Computed values

HSE06 ΔSCF run on Si0.5Ge0.5 biaxially strained to match the underlying Si(001) substrate, Si atom (bonded to 2 Si at 2.35 to 2.41 Å and 1 Ge at 2.40 Å; 2.1 Å from the defect's centre; 6.2 Å into the Si0.5Ge0.5 from the interface) at a Ge vacancy (charge -1; spin moment 1 μB; 4.9 Å into the Si0.5Ge0.5 from the interface) in a stack (remark: atoms' shifts narrowly missed their lab check; one small model of the interface; the mean of any spin-split line; includes a move of the unpaired electrons, which photoemission may not show; the frozen core made Si's shifts 12% too large in test molecules) finished: Si 2p binding energy shift with respect to the same atom without the defect = -0.81 eV
B3LYP-D4/C-PCM run on the second transition state in the aqueous cleavage of the Si-N bond of Si(NH2)3-NH2 (a cluster model of silicon nitride) by NH3, 3 further explicit waters, etchant at 1 mol/L, associative path; at this point: H transfer finished: Si-N bond distance (bond to the leaving group) = 1.880 angstrom, imaginary frequency (absolute value) = 972 cm^-1
ωB97M-V/SMD//B3LYP-D4 run on the aqueous cleavage of the Ti-N bond of TiF3-NHTi(OH)3 (a cluster model of the oxidised surface of a nitride of Ti) by HF2⁻, 3 further explicit waters, etchant at 1 mol/L, a path on which the metal first binds the new group (remark: this method missed its lab check; the metal has fewer neighbors than in many solids, so may react far more easily than its film; the metal may hold too few waters; ωB97M-V's barriers on metals are below measured ones; forms with a further bridge, which can be much lower, were left out) finished: Gibbs free energy of activation ΔG‡ at 25 °C for the greatest climb from the reactants or any previously reached minimum = 49.2 kJ/mol, log10(k_Eyring/s⁻¹) per bond at 25 °C with 1 mol/L etchant = 4.2
r2SCAN+rVV10//rev-vdW-DF2 run on reaction Ti(CH3)2Cp2* + H* → Ti(CH3)2(Cp)* + CpH* on N/Ti-terminated TiN(100) (remark: this method puts whole depositions too far uphill) finished: ΔE_rxn (species adsorbed separately) = -0.81 eV
PBE0-D3(BJ) on r2SCAN+rVV10 geometries run on amorphous-phase InGaZnO4, reaction Zn-O + H2S → Zn-SH + H-O of one molecule with one Zn-O bond, minimum encountered when sampling such bonds (remark: the same calculation in r2SCAN+rVV10 missed its lab check on reaction energies; a learned potential made the glass; the search is unsure in glasses with a metal; the attacked bond doesn't fully break) finished: ΔEr with respect to the isolated gas molecule and the empty glass host (exothermic if < 0) = -0.42 eV
RPBE//rev-vdW-DF2 run on the reaction SiHCl3* → SiCl3* + H* on Ni/Si-terminated NiSi(111) precovered with 2.6 PF3 per nm², 1.16 nm² cell finished: transition-state level on the energy profile, with the gas-phase reactant as zero = 1.74 eV, difference in gas-referenced transition-state energy between the covered and clean surfaces (covered − clean) = 1.02 eV
rev-vdW-DF2//r2SCAN+rVV10 run on bare m-ZrO2(001) + 2.8 HF(ads)/nm² in a rearranged geometry, cell area 1.07 nm² (remark: a rebuilt layer, which a real surface needn't reach) finished: ΔV_vac relative to the unmodified surface, referenced to the bulk-like potential in the slab interior = -0.36 eV
ωB97M-V/SMD//B3LYP-D4 with no outer waters run on aqueous conversion of [TiF(OH)2(H2O)3] (octahedral, doublet) to [TiF(OH)2(H2O)2] (trigonal bipyramidal, doublet), mass-balanced with liquid-phase water (remark: not checked against measurements) finished: ΔG⦵ at 25 °C = 3.7 kJ/mol
r2SCAN run on bixbyite diindium trioxide in Ia-3, No. 206, nitrogen-vacancy pair (N_O–Va_In), In site surrounded by 6 O atoms averaging 2.19 Å away, m_tot(q = +3) = 1 μB, m_tot(q = +2) = 0 μB (remark: it has rearranged away from the named sites; one charge is never the lowest (negative U); the same atoms are lower as another defect; one charge would lose its carrier to a band; such barriers missed their lab check, and real ones can be far lower) finished: height of the crossing point above the initial-state minimum in the configuration coordinate diagram, electron capture at q = +3 = 0.47 eV
r2SCAN run on amorphous oxide with a metal composition of In:Ga:Zn = 10:1:1, O atom (bonded to 3 In; 3.55 Å from the defect) at interstitial H (charge +1; as a hydroxyl; nearest metals Zn at 2.5 Å, In at 2.8 Å, In at 2.9 Å, In at 3.0 Å and In at 3.0 Å) (remark: such values missed their lab check; a learned potential made the glass; the structure isn't a minimum in HSE06; includes a lasting rearrangement of the glass) finished: NQCC C_Q for ¹⁷O = 3.55 MHz, η (EFG) = 0.75
HSE06 run on wurtzite GaN in P63mc, Li on Ga's site next to interstitial Be, net spin 1 μB at charge +1 and 0 μB at charge 0 (remark: it has rearranged away from the named sites; the same atoms are lower as another defect; such values missed their lab check) finished: accepting-mode phonon energy ħΩ for charge state +1, along the +1/0 configuration coordinate = 33 meV, E_rel (q = 0, from the q = +1 geometry) = 0.70 eV, Huang–Rhys S of the final charge state 0 after a vertical transition at the geometry of charge state +1 = 17, accepting-mode phonon energy ħΩ for charge state 0, along the +1/0 configuration coordinate = 36 meV, full width at half maximum of the emission band at 0 K for electron capture at charge +1 = 0.43 eV
G0W0@ωB97X-D3(BJ)//ωB97X-D3(BJ) run on gaseous WCl5(PMe3), name: pentachloro(trimethylphosphine)tungsten (remark: not checked against measurements) finished: EB of occupied level 13 (numbered from the HOMO, degenerate levels grouped) = 13.4 eV, EB of occupied level 14 (numbered from the HOMO, degenerate levels grouped) = 13.6 eV, EB of occupied level 15 (numbered from the HOMO, degenerate levels grouped) = 13.9 eV, EB of occupied level 16 (numbered from the HOMO, degenerate levels grouped) = 14.6 eV, EB of occupied level 17 (numbered from the HOMO, degenerate levels grouped) = 14.7 eV, EB of occupied level 18 (numbered from the HOMO, degenerate levels grouped) = 15.1 eV
r2SCAN on r2SCAN+rVV10 geometries run on a free-standing (10-10) film of 10 cation layers cut from α (corundum, R-3c) Ga2O3, indexed on a 5.0 × 5.0 × 13.4 Å cell, with 7 H2O taken up on each face per 67 Å² cell (remark: not checked against measurements; some molecules are loosely bound and turn easily; sensitive to the arrangement of H) finished: absolute electrostatic potential energy difference between the vacuum regions on either side of the slab = 0.79 eV
LDA run on bilayer van der Waals heterostructure of MgCl2 on HfS2 with parallel AbC AbC stacking, stacking listed bottom to top, anions in uppercase, layers strained to a common in-plane lattice constant (remark: not checked against measurements) finished: interlayer separation measured between the facing planes of atoms = 2.923 angstrom, out-of-plane potential difference (top minus bottom, in vacuum) = 125.7 mV, ω_shear (rigid layers) = 19.8 cm^-1, interlayer breathing mode of rigid layers = 39.5 cm^-1
PBE0-D3(BJ)//ωB97X-D3(BJ) run on bimolecular gas-phase exchange SiHCl3 + Ga(CH3)3 → SiHCl2CH3 + Ga(CH3)2Cl (remark: not checked against measurements) finished: activation enthalpy ΔH‡ at 298 K for the singlet pathway from isolated reactants = 81.4 kJ/mol
PBEsol run on α-cristobalite SiO2(101) with a single-silanol density of 4.9 nm⁻², band of the symmetric C-H stretch of CH3 bonded to C (2 modes per cell) at the reacting site after the step O-HfCl3* + iPrOH → O-HfCl2(OiPr)* + HCl (earlier: HfCl4 binds at O-H and loses Cl as HCl), simulation cell of 1.6 nm² (remark: another conformer than in r2SCAN+rVV10; the product may have lower forms) finished: mean bond distance of the stretching bonds = 1.103 angstrom
rev-vdW-DF2 run on a 4-atom Nb cluster on bare Si(100), with buckled dimers (p(2×2)), lowest form found, unreacted with the surface (remark: the same calculation in r2SCAN+rVV10 missed its lab check; an atom lies within the surface; may include a change of the surface itself; the intact adatom is only metastable; a cluster fell apart in this method; the flat form isn't level) finished: binding energy per atom relative to isolated adatoms (positive = bound) = 0.48 eV
r2SCAN ΔSCF on r2SCAN+rVV10 geometries run on rutile SnO2(110) hydroxylated to 4.7 terminal OH and 4.7 bridging OH per nm², C atom (in C2H5Ga; bonded to 3 H and C) of the adsorbed product of the step O-H* + O-GaEt2* → (O)2GaEt* + C2H6 (earlier: GaEt3 binds at O-H and loses Et as C2H6), 0.78 nm⁻² coverage (remark: its lab check passed, but had no case like this; the product may have lower forms) finished: binding energy Eb of the carbon 1s level with respect to the vacuum level of the surface without adsorbates (calibrated to one measured line) = 289.58 eV
ωB97M-V//r2SCAN+rVV10 run on (110) surface of ZnF2 with one extra ZnF2 unit, reaction Zn(Me2amd)* + F* + H(Me2amd)(g) → Zn(Me2amd)2* + HF(g) (Me2amd = N,N'-dimethylacetamidinate) at the added Zn atom (originally bonded to 5 F), cell area 1.65 nm² (remark: not checked against measurements) finished: ligand uptake energy (negative = exothermic) = -0.33 eV
PBEsol on r2SCAN+rVV10 geometries run on shorted thin-film capacitor of wurtzite-structured Ga0.67Sc0.33N(0001) with Si-terminated NiSi2(111) as top and bottom electrodes, 8 cation planes, zigzag-chain alloy, strained fluorite-type NiSi2 electrodes, atomically sharp interfaces, single domain (remark: the same calculation in r2SCAN+rVV10 missed its lab check; includes any change in the interface's bonding) finished: change in electron barrier height on polarisation reversal (pointing away from the electrode minus towards it) = 0.08 eV
DD-PBE0 on HSE06 geometries run on Si2N2O in Cmc21, Al on Si's site next to B on Si's site, charge 0, spin 1, about C1 symmetry finished: total spin-up minus spin-down population of the Al atoms = 0.00 electrons, total spin-up minus spin-down population of the B atoms = -0.02 electrons, total spin-up minus spin-down population of the N atoms = 1.89 electrons, total spin-up minus spin-down population of the O atoms = 0.13 electrons, total spin-up minus spin-down population of the Si atoms = 0.00 electrons
optB88-vdW//rev-vdW-DF2 run on WO(C6H6)* on W(110) (remark: the same calculation in rev-vdW-DF2 missed its lab check; an adsorbate's ring lies on the surface, and has nearly left its metal) finished: E_form using solid W and CH4, H2O and H2 gases as references = 3.31 eV
r2SCAN run on amorphous In-Ga-Zn oxide (In:Ga:Zn = 3:1:1), O atom (bonded to 2 In and 1 Zn at 1.82 to 2.07 Å), defect-free, quenched sample 6 (remark: such values missed their lab check; a learned potential made the glass) finished: NQCC C_Q for ¹⁷O = 4.17 MHz, η (EFG) = 0.53
r2SCAN molecular dynamics run on Si0.5Ge0.5(100)-(2×1) with one H per dimer atom plus 3.3 additional O per nm², recoil ejection of SiO2 from the surface, E_kick = 16.15 eV away from the surface along its normal, on SiO2 as a whole incl. bridging ligands, single run, 1 Si-Ge, 1 Si-O and 2 O-Si anchoring bonds, Si 2.69 Å below the topmost atom, 1.22 nm² cell, 0 K, fragment tracked as kicked atoms with attached ligands, dissociated ones removed finished: normal-component kinetic energy of the leaving fragment at 83.02 fs = 2.37 eV, normal-component kinetic energy of the leaving fragment at 100.85 fs = 2.18 eV, normal-component kinetic energy of the leaving fragment at 123.35 fs = 1.15 eV, normal-component kinetic energy of the leaving fragment at 157.85 fs = 0.40 eV